First-principles data

crystal & space group & theory & remark & result \\
\hline
trigonal PrIF$_{2}$ & No. 164 & r²SCAN+rVV10 & 4f levels left out & calculated least direct gap 3.61 eV \\
hexagonal AlW$_{2}$V$_{2}$C$_{3}$ & No. 194 & r2SCAN & the magnetic order is undecided & net moment 0.00 μB/atom \\